How well do first-principles methods describe K2Mg(CO3)2·4H2O (P21/c)?

Density. Calculations give 2.14 g/cm³ with r2SCAN+rVV10. Measurements give 2.01 g/cm³ (baylissite, measured specific gravity) and 2.03 g/cm³ (baylissite, from X-ray cell).